{"compound": "GeRu", "space_group": "Pm-3m", "method": "PBE", "shear modulus (VRH average) [GPa]": 71.83, "Young's modulus (Voigt–Reuss–Hill average) [GPa]": 193.6, "stiffness matrix element C11 [GPa]": 394.0, "stiffness matrix element C12 [GPa]": 121.2, "stiffness matrix element C44 [GPa]": 45.36, "polycrystalline Poisson's ratio ν (Hill average)": 0.348}
{"compound": "WCoGe", "space_group": "P-62m", "method": "SevenNet-0 (machine-learned potential)", "shear modulus (VRH average) [GPa]": 46.19, "Young's modulus (Voigt–Reuss–Hill average) [GPa]": 130.3, "stiffness matrix element C11 [GPa]": 295.1, "stiffness matrix element C12 [GPa]": 211.2, "stiffness matrix element C13 [GPa]": 220.6, "stiffness matrix element C33 [GPa]": 284.6}
{"compound": "CdMgO4Zn2", "space_group": "P3m1", "method": "PBE", "shear modulus (VRH average) [GPa]": 33.45, "Young's modulus (Voigt–Reuss–Hill average) [GPa]": 91.32, "stiffness matrix element C11 [GPa]": 157.4, "stiffness matrix element C12 [GPa]": 87.13, "stiffness matrix element C13 [GPa]": 85.64}
{"compound": "Ta2WCN2", "space_group": "Pm", "method": "PET-OMat-S (machine-learned potential)", "shear modulus (VRH average) [GPa]": 161.5, "Young's modulus (Voigt–Reuss–Hill average) [GPa]": 412.9, "polycrystalline Poisson's ratio ν (Hill average)": 0.279, "longitudinal sound speed in the polycrystalline material [km s⁻¹]": 6.101, "S-wave velocity of the polycrystalline material [km s⁻¹]": 3.380, "θD from elastic constants [K]": 497.1}